## Mn(H2PO4)2·2H2O (space group P21/c), (011) surface, ending in half a plane of H4O2 over O, PO, H, HO, O, half a plane of H4O2 and H
r2SCAN+U+rVV10 results
change in distance of the outermost O atoms from the slab midplane on relaxation: -0.78 Å

## SrMgB2O5 (space group P21/c), (10-1) surface, ending in half a plane of Sr over Mg, O, O, O, B4O4, O, O, O, Mg and 2 Sr
DFT-r2SCAN results
change in distance of the outermost Sr atoms from the slab midplane on relaxation: -0.27 Å

## CaV₃O₈(1 0 1) surface (space group C2/m, monoclinic), top layer O, then O and 2 O
r2SCAN+U results
change in distance of the outermost O atoms from the slab midplane on relaxation: -0.41 Å

## Sc₃Rh₄Cu(10-11) surface (space group R-3m, rhombohedral), top layer half a plane of Cu, then Rh
DFT-r2SCAN results
change in distance of the outermost Cu atoms from the slab midplane on relaxation: -0.25 Å